First-principles data

PtS6Sn2 (space group C2/m), 2D sheet, layer count 1 / HSE06+D3 / ionization potential 6.98 eV
Y2MnAsO8 (space group I-4m2), (100) surface, 7.1 Å film / r2SCAN+rVV10 / ionization potential 6.40 eV
AgAuCl6Fr2 (space group I4/mmm), (100) slab, t_film = 10.9 Å / HSE06 hybrid DFT / ionization potential 6.99 eV
BaSn5Te6 (space group C2/m), (010) slab, t_film = 13.6 Å / OFR2 / ionization potential 4.81 eV
MgSnSr (space group Pnma), (100) slab, t_film = 8.1 Å / HSE06 hybrid DFT / ionization potential 4.15 eV
tetragonal antiperovskite ClHLi2O, 2D sheet, 2 ML / rVV10 (remark: doubtful) / ionization potential 8.60 eV
BiIn2Te (space group Cmcm), (001) slab, t_film = 12.3 Å / r2SCAN+D4 / ionization potential 4.10 eV
AlKS2 (space group C2/c), (001) slab, t_film = 5.1 Å / MS-PBEl (remark: doubtful: the cells may differ in a second way, such as a distortion that only some of them made, so their differences needn't come from the stated change) / ionization potential 5.06 eV
rhombohedral BaBiO3 (space group R-3), (11-20) slab, t_film = 12.4 Å / vdW-DF2 / ionization potential 5.43 eV
IO2PbSb (space group Cmcm), (100) slab, t_film = 11.5 Å / DFT (PBEsol) / ionization potential 5.98 eV
B2C8HgN8 (space group P-3m1), 2D sheet, layer count 1 / HSE06+D3 / ionization potential 10.69 eV
CuLaSe3Sr (space group P21/m), (010) slab, t_film = 8.2 Å / HSE06 hybrid DFT / ionization potential 5.20 eV
α-O5V2, (100) slab, t_film = 8.8 Å / HISS / ionization potential 8.99 eV
AuNSr2 (space group R3m), (11-20) slab, t_film = 7.6 Å / DFT-LDA / ionization potential 2.32 eV
I3RbZn (space group C2/m), (001) slab, t_film = 11.7 Å / HSEsol / ionization potential 6.65 eV
HfS2Se2Ti (space group Pm), 2D sheet, 2 ML / r2SCAN+D3(BJ) / ionization potential 5.86 eV
CsPdRbS2 (space group Imm2), (010) slab, t_film = 11.0 Å / HSE03 / ionization potential 4.33 eV
Br5Na2Tl3, (100)-cut slab, thickness ≈ 13 Å, indices referred to the ordered cell / HSE06 hybrid DFT / ionization potential 6.07 eV
Ba4BiOP (space group I4mm), (100) slab, t_film = 5.1 Å / r2SCAN+rVV10 / ionization potential 2.02 eV
α-O2Pb, (010) slab, t_film = 14.8 Å / r2SCAN+rVV10 / ionization potential 7.65 eV
Ca5O6Zn (space group C2/m), (010) slab, t_film = 10.0 Å / DFT (PBEsol) / ionization potential 3.48 eV
O5SeU (space group P21/m), 2D sheet, layer count 1 / r2SCAN+D3(BJ) / ionization potential 7.58 eV
PtSSe3Zr (space group Pm), 2D sheet, 2 ML / rVV10 (remark: doubtful) / ionization potential 5.44 eV
CaMgP4Si2 (space group I-4), (100) slab, t_film = 12.6 Å / TASK / ionization potential 5.53 eV
Cl2IK3 (space group P-3m1), (11-20) slab, t_film = 4.6 Å / DFT-LDA / ionization potential 5.70 eV
ordered Mg0.8Zn0.2Se (space group R3m), (11-20) slab, t_film = 8.3 Å / N12-SX / ionization potential 6.55 eV
Br4Cl2HfIn2 (space group C2/m), (001) slab, t_film = 11.9 Å / optB88-vdW / ionization potential 6.76 eV
BiSSbTe2 (space group Cm), 2D sheet, 2 ML / rev-vdW-DF2 (remark: doubtful) / ionization potential 4.70 eV
ScOBr, Lu substituting for Sc in a sheet, 1 in 8 / HSEsol (remark: doubtful) / ionization potential 8.07 eV
Ag2SnTe3 (space group Cmc21), (100) surface, 13.5 Å film / HISS / ionization potential 5.53 eV
PbSSeSn (space group P21/m), (010) slab, t_film = 8.4 Å / DFT (PBEsol) / ionization potential 4.66 eV
Si2Se, sheet / r2SCAN+rVV10 / ionization potential 4.91 eV